Simulation summary

Task: estimate the r²SCAN+rVV10 result for TaSe (space group I4/mmm).
Answer: average volume per atom 21 A^3/atom

Q: What does r²SCAN give for Ru2SrO4 (space group I4_1/amd)?
A: The average volume per atom is 15 A^3/atom.

Q: What does r²SCAN+U give for VRhOF4 (space group Cc)?
A: The average volume per atom is 12 A^3/atom.

Task: estimate the PBEsol+DMFT at 600 K with U = 4 eV and a fixed double counting result for FeTa2B2 (space group P4/mbm) (u: 4.0, double counting: fixed, bands: pbesol, kelvin: 600).
Answer: spectral weight on magnetic ions normalised to the total at the poorer edge of the DMFT energy gap, assigned 0 if there is no gap or a broad band sets it 0.00 %